First-principles data

With MACE-MPA-0 (machine-learned potential), we obtain for the (010) surface of Nb5Mo [Cmmm] (20.5 Å film) a surface energy σ of 2.2 J/m^2.
Calculations on monoclinic Sn2MnTe4 [#12] with TM yield a D(E) averaged from about 0.2 eV below to about 0.2 eV above EF of 0.376 states/eV per atom, a spin polarization near the Fermi level of 19.97 % and a highest spin moment of any atom of 3.673 μB.
Calculations on a (100) slab of tetragonal NiAg2Zn5 [#139] (4.0 Å slab) with GAM (remark: doubtful: it includes the strain energy of another functional's geometry) yield a surface energy σ of 1.0 J/m^2.
With DFT-r2SCAN, we obtain for Ca replacing K (site 2 of 2) in monoclinic K2Cu2GeS4 [#13] (site fraction 1/8) a substitution energy E_sub of 0.1 eV.
Calculations on the (110) surface of Y3Ag2Al [P4/mmm] (5.0 Å film) with SOGGA (remark: doubtful: it includes the strain energy of another functional's geometry) yield a surface energy σ of 1.2 J/m^2.
Calculations on a (010) slab of monoclinic Sc3AsTe3 [#11] (9.9 Å slab) with DFT-PBEsol yield an ionization energy of 5.1 eV.
Calculations on La substituting for Y (14-fold site) in Y5Pd4In [P4/mmm] (1 in 20) with DFT-PBEsol yield a D(E) averaged from about 0.4 eV below to about 0.4 eV above EF of 0.683 states/eV per atom.
With MACE-MPA-0 (machine-learned potential), we obtain for tetragonal GeSiO4 [#109] a volume of 9 Å³ per atom.
Calculations on neutral antisite Si on the Mn sublattice in tetragonal LaMn2BSi2 [#123] (24-atom supercell, elemental reference states) with r2SCAN+rVV10 yield an E_f of 2.1 eV.
With DFT-PBEsol, we obtain for MgCd3HgTe5 [Cm] a heat of formation of -0.4 eV per atom.
With DFT (LDA), we obtain for Ga substituting for Si in Si4Sn3Ge [P-43m] (12.5% Ga) a D(E) averaged from about 0.4 eV below to about 0.4 eV above EF of 0.179 states/eV per atom.
Calculations on a neutral missing Ga atom (site 8 of 8) in monoclinic Ga8Te3Se3S2 [#8] (32-atom supercell, elemental reference states) with HSE06+D3(BJ) (remark: doubtful: it includes the strain energy of another functional's geometry) yield an E_f of 2.9 eV.